Within hybrid DFT (HSE06), the Sn_Hf-V_O complex in monoclinic hafnium oxide (at the O site with 3 Hf neighbors (average distance 2.08 Å), spin moment 0 μB in the +2 charge state and 1 μB in the +1 charge state, with the +2 charge state in a metastable structure) (remark: one charge is never the lowest (negative U); such energies were too low in their lab check) is found to have a vertical emission energy if radiative (electron capture at charge +2) of 1.08 eV and a vertical photoionization energy (electron release from charge +1) of 4.01 eV.